When aqueous [Fe(C3H5O3)(H2O)4]²⁺ (octahedral, sextet, ligand bound by 1 alcohol O and 1 carboxyl O, protonated at carboxyl O; ligand, in any protonation state: L-lactate) is calculated with B3LYP-D4/C-PCM with 12 explicit outer waters, the mean bond length from Fe to the ligand's alcohol O is 1.893 Å, the mean bond length from Fe to the ligand's carboxyl O is 2.073 Å, the mean bond length from Fe to water is 2.084 Å, the number of hydrogen bonds donated to the outer waters is 9 and the number of hydrogen bonds accepted from the outer waters is 4.

When [Fe(C4H4O6)(H2O)4]+ (solvent: water) (octahedral, sextet, ligand bound by 1 alcohol O and 1 carboxyl O, protonated at alcohol O and carboxyl O; ligand, in any protonation state: L-tartrate) is calculated with B3LYP-D4/C-PCM with 12 explicit outer waters, the mean bond length from Fe to the ligand's alcohol O is 1.898 Å, the mean bond length from Fe to the ligand's carboxyl O is 2.026 Å, the mean bond length from Fe to water is 2.089 Å, the number of hydrogen bonds donated to the outer waters is 8 and the number of hydrogen bonds accepted from the outer waters is 4.

When [Fe(C4H4O5)(H2O)4]+ (solvent: water) (octahedral, sextet, ligand bound by 1 alcohol O and 1 carboxyl O, protonated at carboxyl O; ligand, in any protonation state: L-malate) is calculated with B3LYP-D4/C-PCM with 12 explicit outer waters, the mean bond length from Fe to the ligand's alcohol O is 1.896 Å, the mean bond length from Fe to the ligand's carboxyl O is 2.033 Å, the mean bond length from Fe to water is 2.089 Å, the number of hydrogen bonds donated to the outer waters is 8 and the number of hydrogen bonds accepted from the outer waters is 4.